Computed values

Within r2SCAN+rVV10, a (110)-oriented surface of ZnTiN$_{2}$ (zinc titanium nitride) (#6) (remark: may be polar) is found to have a surface energy σ of 1.93 J/m2.
Within r2SCAN, Ca$_{6}$FeCrN$_{6}$ (#146) is found to have a mass density of 3.30 g/cm³, an energy relative to competing phases of 26 meV atom⁻¹ and an E$_{coh}$ of 4.53 eV atom⁻¹.
K3Fe2Co10As36 (P-3) was studied in r2SCAN, where its volume per atom equals 16.8 Å³ per atom.
Within r2SCAN, the (001) surface of Rh6ZnAl5 (Immm) is found to have a ΔE$_{ads}$(H$_{2}$O) at the r²SCAN level of -0.42 eV.
Ag3SbO4 (P2/c) was studied in HSE06, where its calculated smallest direct band-gap energy E$_{g}$,dir equals 1.22 eV.
The (311) surface of ZnTa2N4 (Fd-3m) was studied in r2SCAN, where its surface energy σ equals 1.73 J/m2.
Within r2SCAN, Nd6GeV5O24 (Imm2) is found to have a mass density of 4.99 g/cm³ and an energy relative to competing phases of 41 meV atom⁻¹.
Within r2SCAN, ScHfCuAl3 (R-3m) is found to have an average formation energy E$_{f}$ for a vacancy set of 1.94 eV.